Task: estimate the DD-r2SCAN result for the Mg-P pair (Mg_Si–P_Si) in quartz (silica) (#154) (net spin 1 μB at charge -2 and 0 μB at charge -3) (remark: one charge is never the lowest (negative U); the pair isn't bound at some charges; an unsure charge correction; one vibration describes it poorly; such barriers missed their lab check, and real ones can be far lower).
Answer: classical electron-capture energy barrier from the crossing of the configuration-coordinate curves, initial charge -2 0.29 eV, Marcus barrier for electron capture in charge state -2 0.10 eV and Marcus-theory energy barrier to hole capture, initial charge -3 2.49 eV

Task: estimate the r²SCAN result for Ru at the Si position in 4H-silicon carbide (on the hexagonal site of Si, net spin 0 μB at charge 0 and 1 μB at charge -1) (remark: from an extrapolated curve; such barriers missed their lab check, and real ones can be far lower).
Answer: classical electron-capture energy barrier from the crossing of the configuration-coordinate curves, initial charge 0 0.00 eV

Q: What does r²SCAN give for an oxygen–zirconium divacancy (Vac_O–Vac_Zr) in HZO (HfZrO4) (#7) (on the O site with 1 Hf + 2 Zr neighbours at a mean 2.11 Å, net spin 0 μB at charge -2 and 1 μB at charge -3) (remark: such barriers missed their lab check, and real ones can be far lower)?
A: The classical electron-capture energy barrier from the crossing of the configuration-coordinate curves, initial charge -2 is 0.13 eV.

Task: estimate the r²SCAN result for Pd at the Ga position in zinc-blende gallium arsenide (#216) (net spin 2 μB at charge +1 and 3 μB at charge 0) (remark: the spin is unsure; from an extrapolated curve; such barriers missed their lab check, and real ones can be far lower).
Answer: classical electron-capture energy barrier from the crossing of the configuration-coordinate curves, initial charge +1 1.89 eV and classical hole trapping barrier from configuration-coordinate potential energy curves, defect charge 0 before capture 0.00 eV

Q: What does DD-r2SCAN give for the B-Ca pair (B_Ga–Ca_Ga) in hexagonal gallium nitride (net spin 2 μB at charge +1 and 1 μB at charge 0) (remark: the same atoms are lower as another defect; from an extrapolated curve; such barriers missed their lab check, and real ones can be far lower)?
A: The classical electron-capture energy barrier from the crossing of the configuration-coordinate curves, initial charge +1 is 2.39 eV, the classical hole trapping barrier from configuration-coordinate potential energy curves, defect charge 0 before capture is 0.02 eV and the Marcus-theory energy barrier to hole capture, initial charge 0 is 0.03 eV.

Q: What does r²SCAN give for F at the O position in cubic scandium oxide (net spin 1 μB at charge 0 and 0 μB at charge -1) (remark: one charge would lose its carrier to a band; such barriers missed their lab check, and real ones can be far lower)?
A: The classical electron-capture energy barrier from the crossing of the configuration-coordinate curves, initial charge 0 is 0.26 eV.

Task: estimate the HSE06 result for S on C's site next to interstitial H in C (Fd-3m) (net spin 0 μB at charge +1 and 1 μB at charge 0) (remark: the carrier changes its orbital on the way; from an extrapolated curve; such barriers missed their lab check, and real ones can be far lower).
Answer: classical electron-capture energy barrier from the crossing of the configuration-coordinate curves, initial charge +1 0.55 eV

Q: What does DD-r2SCAN give for As at the O position in B4 zinc oxide (net spin 1 μB at charge 0 and 0 μB at charge -1) (remark: from an extrapolated curve; such barriers missed their lab check, and real ones can be far lower)?
A: The classical hole trapping barrier from configuration-coordinate potential energy curves, defect charge -1 before capture is 1.28 eV.

Q: What does HISS give for Au on Si's site next to Bi on Si's site in diamond cubic Si (Fd-3m) (net spin 3 μB at charge +1 and 2 μB at charge 0, in a metastable form at charge 0) (remark: the spin is unsure; from an extrapolated curve; such barriers missed their lab check, and real ones can be far lower)?
A: The classical electron-capture energy barrier from the crossing of the configuration-coordinate curves, initial charge +1 is 2.41 eV and the classical hole trapping barrier from configuration-coordinate potential energy curves, defect charge 0 before capture is 0.20 eV.

Q: What does r²SCAN give for the O-O pair (O_i–O_i) in IGZO (InGaZnO4) (#10) (with its cations ordered, net spin 0 μB at charge +2 and 1 μB at charge +1, in a metastable form at charge +2) (remark: a lower electronic state was found; one charge is never the lowest (negative U); the pair isn't bound at some charges; one charge would lose its carrier to a band; such barriers missed their lab check, and real ones can be far lower)?
A: The classical hole trapping barrier from configuration-coordinate potential energy curves, defect charge +1 before capture is 0.57 eV and the Marcus-theory energy barrier to hole capture, initial charge +1 is 0.58 eV.

Task: estimate the DD-r2SCAN result for the N-vacancy pair (N_O–Vac_O) in bixbyite indium oxide (net spin 0 μB at charge +3 and 1 μB at charge +2, in a metastable form at charge +2) (remark: one charge is never the lowest (negative U); the pair isn't bound at some charges; the host also self-traps holes; such barriers missed their lab check, and real ones can be far lower).
Answer: classical hole trapping barrier from configuration-coordinate potential energy curves, defect charge +2 before capture 1.45 eV

Task: estimate the r²SCAN result for vanadium at the Zr position in m-zirconia (net spin 1 μB at charge 0 and 2 μB at charge -1) (remark: the host also self-traps holes; from an extrapolated curve; such barriers missed their lab check, and real ones can be far lower).
Answer: classical hole trapping barrier from configuration-coordinate potential energy curves, defect charge -1 before capture 0.42 eV